Within LDA+U, LiBaLuTeO6 [F-43m] (with the lattice vectors of LiBaPrTeO6) is found to have a theoretical bandgap energy of 3.05 eV.

ordered Sn0.25Ge0.75 [P-3m1] (+3% (0001) biaxial strain) was studied in HSE06 (remark: doubtful: the step to a band edge, which was taken from another method's bands, may not hold here), where its theoretical bandgap energy equals 0.00 eV.